mBEEF gives Zn2AlInN2O2 (Pc) an electron band mass of 0.20 m_e. r2SCAN predicts that NbVO5 (niobium vanadium oxide) (P-1) (remark: doubtful) has an electron band mass of 1.60 m_e.